Calculations on a pair made of a substitutional Be impurity and a substitutional Be impurity (Be_{C}–Be_{C}) in cubic diamond (C) (charge +1, spin 1/2, about Cs symmetry) with r²SCAN on HSE06 geometries yield a summed spin population Σρ(Be) of 0.08 electrons and a summed spin population Σρ(C) of 0.92 electrons.
Calculations on Be substituting for In (Be_{In}) in cubic In2O3 (charge 0, spin 1/2, on the In site with 6 O at a mean 2.19 Å, about C1 symmetry) with r²SCAN on HSE06 geometries (remark: a lower, rearranged state exists) yield a summed spin population Σρ(Be) of 0.00 electrons, a summed spin population Σρ(In) of -0.02 electrons and a summed spin population Σρ(O) of 1.03 electrons.